Calculated properties

amorphous SiO₂ surface with an OH density of 4.1 nm⁻², reaction O-H* + SiH2I2 → O-SiH2I* + HI, supercell area 1.45 nm², p_gas = 10 Pa by transition-state theory on r2SCAN+rVV10 (remark: this method missed its lab check on sticking probabilities; one patch of a glass that a learned potential made; the slab has a lower form) => log10 of net reaction events per site per second at 150 °C, disregarding competing reactions -3.7, log10 of net reaction events per site per second at 250 °C, disregarding competing reactions -3.3, log10 of net reaction events per site per second at 350 °C, disregarding competing reactions -2.9, log10 of net reaction events per site per second at 450 °C, disregarding competing reactions -2.6
Si₃N₄ (amorphous, 4.3 F and 4.3 NH per nm² of surface), reaction N-H* + HfCp(NMe2)3 → N-Hf(C5H5)(NMe2)2* + HNMe2 (HfCp(NMe2)3 = (cyclopentadienyl)tris(dimethylamido)hafnium), supercell area 1.16 nm², p_gas = 10 Pa by transition-state theory on optB88-vdW//r2SCAN+rVV10 (remark: r2SCAN+rVV10 missed its lab check on sticking probabilities; crowded by its periodic images; its edge-sharing tetrahedra may be unusually reactive; one patch of a glass that a learned potential made; other bonds change too; the adsorbed molecule has a nearly broken bond; the slab has a lower form) => log10 of net reaction events per site per second at 150 °C, disregarding competing reactions -0.3, log10 of net reaction events per site per second at 250 °C, disregarding competing reactions -1.4, log10 of net reaction events per site per second at 350 °C, disregarding competing reactions -2.1, log10 of net reaction events per site per second at 450 °C, disregarding competing reactions -2.6